Simulation summary

[MACE-MPA-0 (machine-learned potential)] SnGeS4 (#82), 1 + 1 superlattice: Debye temperature from elastic constants = 202.3 K
[SevenNet-0 (machine-learned potential)] Zr6Ga2CN (C2/m), 1 + 1 superlattice: Debye temperature from elastic constants = 301.8 K
[GGA-PBEsol] MgAgAs (P4/nmm): Debye temperature from elastic constants = 267.2 K
[EAM (force field)] Ti4Ni3Pt3 (#38), 1 + 1 superlattice: Debye temperature from elastic constants = 260.7 K
[PET-MAD-S 1.6 (machine-learned potential)] V4AlInC2 (P-6m2), 1 + 1 superlattice: Debye temperature from elastic constants = 594.0 K
[MACE-MPA-0 (machine-learned potential)] Nb5RuSiGe (#25), 1 + 1 superlattice: Debye temperature from elastic constants = 401.2 K
[PET-OMat-S (machine-learned potential)] HfTi2AlN (Cmcm): Debye temperature from elastic constants = 493.4 K
[GGA-PBEsol] Ca2Ni3CuSiGe (P3m1), 1 + 1 superlattice: Debye temperature from elastic constants = 376.9 K
[HSE06] Pt2Mo-type VNi2 (Immm): Debye temperature from elastic constants = 490.2 K
[PET-MAD-S 1.6 (machine-learned potential)] Pb3Se2I2 (#12): Debye temperature from elastic constants = 110.5 K
[PET-OMAD-S (machine-learned potential)] KNaCu2TeSe (P3m1), 1 + 1 superlattice: Debye temperature from elastic constants = 247.0 K
[GGA-PBEsol] AlAg (P-6m2), 1 + 1 superlattice: Debye temperature from elastic constants = 303.5 K
[PET-OMat-S (machine-learned potential)] Co2Cu2NiAg (Amm2), 1 + 1 superlattice: Debye temperature from elastic constants = 334.5 K
[MACE-MPA-0 (machine-learned potential)] Pd6CuAuIn2 (C2), 1 + 1 superlattice: Debye temperature from elastic constants = 246.0 K
[PET-OMat-S (machine-learned potential)] CaLaCuSe3 (#11): Debye temperature from elastic constants = 214.8 K
[PET-MAD-S 1.6 (machine-learned potential)] LaZrScSi (#38), 1 + 1 superlattice: Debye temperature from elastic constants = 256.9 K
[optB88-vdW] CsRbCd2Sb2 (P4mm): Debye temperature from elastic constants = 135.5 K
[r²SCAN] BaSr2Mg (#99): Debye temperature from elastic constants = 159.1 K
[HSE06] W2SiGe3 (#38): Debye temperature from elastic constants = 525.5 K
[PET-OMat-S (machine-learned potential)] Co2CuSn (#38): Debye temperature from elastic constants = 331.6 K
[PET-OMat-S (machine-learned potential)] VCoSiGe (#25), 1 + 1 superlattice: Debye temperature from elastic constants = 523.7 K
[PET-OMAD-S (machine-learned potential)] Mo2SiP (#26), 1 + 1 superlattice: Debye temperature from elastic constants = 515.4 K
[r²SCAN] RhPtAg (#13), 2 + 2 superlattice: Debye temperature from elastic constants = 291.3 K
[MACE-MPA-0 (machine-learned potential)] Ag4InGa (#38), 1 + 1 superlattice: Debye temperature from elastic constants = 164.2 K